AlMnFe2 in P4/mmm by r²SCAN + SOC → μ_orb of Fe (spins ∥ c) 0.047 μB, μ_orb of Mn (spins ∥ c) 0.014 μB, orbital moment μL of Fe for spins parallel to the a axis 0.049 μB, orbital moment μL of Mn for spins parallel to the a axis 0.017 μB
CoPd4Pt3 in C2/m by r²SCAN + SOC → orbital magnetic moment of cobalt with spins along [1 0 0.91] 0.065 μB, m_orb(Co) for M ∥ b 0.073 μB